DFT results

crystal, space group, theory, result
Sc-Mg-Rh compound Sc2MgRh2, P4/mbm, r2SCAN meta-GGA, resistivity–mean free path product along the worst axis 20.8 ×10⁻¹⁶ Ω m²
tungsten molybdenum telluride WMo2Te6, P-6m2, r²SCAN+rVV10, average electron effective mass 0.61 m_e
barium nickel silicide BaNi2Si, Pmmn, r2SCAN meta-GGA, unscreened intraband plasma energy 3.63 eV; minimum unscreened plasma energy over polarizations 1.45 eV; first (lowest) plasmon energy 11.28 eV; plasmonic figure of merit −ε′/ε″ at 633 nm 0.08; solar absorptance of an opaque sample 46 %; luminous transmittance of a 10 nm thick film 32 %
magnesium antimonide MgSb2, Immm, r²SCAN+rVV10, absorptive part of the interband relative permittivity at 0.5 eV 39; absorptive part of the interband relative permittivity at 0.75 eV 44; absorptive part of the interband relative permittivity at 1 eV 42; absorptive part of the interband relative permittivity at 1.25 eV 35; absorptive part of the interband relative permittivity at 1.5 eV 35; absorptive part of the interband relative permittivity at 2 eV 29